Computed values

formula & case & functional & remark & free energy of activation ΔG_act (80 °C, max. rise from reactants or any prior minimum) [kJ mol⁻¹] & log10 of the Eyring rate constant per bond (s⁻¹) at 80 °C and 1 M etchant \\
\hline
aqueous oxidation of the Si-Sb bond of SiF3-SbH2 (a cluster model of antimony-doped silicon) by HO2⁻ & stepwise oxidation mechanism, 3 additional explicit waters, etchant concentration 1 mol/L & ωB97M-V/SMD//B3LYP-D4 & this method missed its lab check; the change with temperature is unreliable & 27.3 & 8.8 \\